Computed values

Q: What does rev-vdW-DF2//r²SCAN+rVV10 give for the reaction La-O-H* + ZnEt2 → La-O-ZnEt* + C2H6 (next cycle's ligand exchange; following O-H* + LaCp3 → O-La(C5H5)2* + CpH and then O-La(C5H5)2* + H2O → O-La(C5H5)(OH)* + CpH and then O-La(C5H5)(OH)* + H2O → O-La(OH)2* + CpH; the grafted La is bonded to two O and two OH of the surface) on α-cristobalite SiO2(101) with 4.9 single silanols per nm² (1.63 nm² cell) (remark: r2SCAN+rVV10 missed its lab check on barriers; a higher saddle may lie on the way; the starting surface has a lower form)?
A: The transition-state energy relative to the separated reactants is -0.50 eV and the E_a,rev (from adsorbed products) is 1.88 eV.

Q: What does PBE0-D3(BJ) on r²SCAN+rVV10 geometries give for the reaction Si-OH + HBr → Si-Br + H2O of one molecule with one Si-OH bond in amorphous SiO2 network averaging 1/6 OH group per Si atom (model stoichiometry Si36O75H6) (scissile bond 1.62 Å, one site picked for a low-lying TS, Si reaction center bound to 4 O, departing O bound to 1 H and 1 Si at 124° from the scissile bond) (remark: barely checked against measurements; the glass is a bond-switching model; probably about 0.2 eV too low, to judge by coupled cluster on molecules)?
A: The transition-state energy relative to the gas-phase molecule and pristine glass is 0.66 eV and the transition-state energy above the molecule's lowest state beside the bond is 0.74 eV.